First-principles data

| Crystal | Functional | Remark | Result |
|---|---|---|---|
| cubic C (100)/cubic Cs₂PtCl₆ (100), coincidence cell 2 | r²SCAN+rVV10 | - | work per unit area to separate the interface into two free surfaces 0.154 J m⁻²; minimum atom–atom distance between film and substrate 3.49 Å; interfacial dipole energy 0.284 eV |
| Pmn21 Ag3PS4(110) on P63mc ZnO(10-10) | r²SCAN+rVV10 with HSE06 band edges | - | hole barrier from Ag<sub>3</sub>PS<sub>4</sub> into ZnO 1.20 eV; electron barrier from ZnO into Ag<sub>3</sub>PS<sub>4</sub> 0.973 eV |
| bcc Mo (110) grown on monoclinic Ga<sub>2</sub>O<sub>3</sub> (100) | r²SCAN+rVV10 | this method failed a lab check: work of separation | work per unit area to separate the interface into two free surfaces 1.26 J m⁻² |
| rhombohedral RbNdO<sub>2</sub> (0001)/hexagonal MoTe<sub>2</sub> (0001) interface | r²SCAN+rVV10 with HSE06 band edges | 4f levels left out | hole barrier from RbNdO<sub>2</sub> into MoTe<sub>2</sub> 0.307 eV; electron barrier from MoTe<sub>2</sub> into RbNdO<sub>2</sub> 3.89 eV |
| C2/c Ta2O5(100) on 4H SiC(11-20) | r²SCAN+rVV10 with HSE06 band edges | - | hole barrier from Ta<sub>2</sub>O<sub>5</sub> into SiC -2.15 eV; electron barrier from SiC into Ta<sub>2</sub>O<sub>5</sub> -0.610 eV |
| bcc Li (100) grown on tetragonal Mo<sub>5</sub>Si<sub>3</sub> (100) | r²SCAN+rVV10 | - | work per unit area to separate the interface into two free surfaces 2.22 J m⁻²; minimum atom–atom distance between film and substrate 2.47 Å; Φ(Li) − Φ(Mo<sub>5</sub>Si<sub>3</sub>) -1.13 eV |
| orthorhombic PtO<sub>2</sub> (010)/cubic Si (110) interface | r²SCAN+rVV10 with HSE06 band edges | - | hole barrier from PtO<sub>2</sub> into Si -0.256 eV; electron barrier from Si into PtO<sub>2</sub> 0.741 eV |
| tetragonal MoSi<sub>2</sub> (101) on a rhombohedral AlF<sub>3</sub> (0001) substrate | r²SCAN+rVV10 with HSE06 band edges | this method failed a lab check: a barrier's change between two metals on one substrate | φ<sub>Bn</sub> 4.01 eV; φ<sub>Bp</sub> 6.73 eV |
| tetragonal TeO<sub>2</sub> (100)/scheelite-type ZrGeO<sub>4</sub> (001) interface | r²SCAN+rVV10 with HSE06 band edges | - | hole barrier from TeO<sub>2</sub> into ZrGeO<sub>4</sub> 1.83 eV; electron barrier from ZrGeO<sub>4</sub> into TeO<sub>2</sub> 0.131 eV |
| 1T-PdTe<sub>2</sub> (0001) grown on cubic TiC (100) | r²SCAN+rVV10 | - | work per unit area to separate the interface into two free surfaces 0.790 J m⁻²; minimum atom–atom distance between film and substrate 2.28 Å; Φ(PdTe<sub>2</sub>) − Φ(TiC) 0.249 eV |
| cubic TbHg (110) grown on trigonal Mg<sub>3</sub>Nb<sub>6</sub>O<sub>11</sub> (11-20) | r²SCAN+rVV10 | this method failed a lab check: work of separation | work per unit area to separate the interface into two free surfaces 2.48 J m⁻² |
| orthorhombic Rb<sub>2</sub>PtS<sub>2</sub> (001) grown on orthorhombic La<sub>3</sub>TaO<sub>7</sub> (001) | r²SCAN+rVV10 | - | work per unit area to separate the interface into two free surfaces 0.778 J m⁻²; minimum atom–atom distance between film and substrate 2.79 Å; interfacial dipole energy -1.41 eV |